ωB97X-D3(BJ) gives the reactant complex of the gas-phase reaction Ru(acac)2(CO) + cyclo[NHSiH2NHSiH2] → RuH(cyclo[NSiH2NHSiH2])(acac)2(CO) (singlet; second reactant: a molecular model of a silazane ring of two Si; surface modeled: silicon nitride; acac: acetylacetonate) a Σq_Hirshfeld (atoms of reactant 1) of -0.13 e.

ωB97X-D3(BJ) gives an intermediate complex in the ligand exchange RuCl4 + AlI3 → RuCl3I + AlClI2 in the gas phase (singlet spin state, old bonds retained alongside the new) (remark: spin-contaminated) a Σq_Hirshfeld (atoms of reactant 1) of -0.11 e.